DFT results

[r2SCAN+rVV10] barium-doped Hf0.25Zr0.75O2, monoclinic P21/c polymorph, 3.12% cation-site substitution, 1.56% of O sites vacant as compensation, zero stress, one Zr24Hf7BaO63 special quasirandom structure (SQS): mean atomic charge of Ba from Bader analysis = 1.54 e, mean atomic charge of Zr from Bader analysis = 2.67 e, mean atomic charge of Hf from Bader analysis = 2.72 e, mean atomic charge of O from Bader analysis = -1.35 e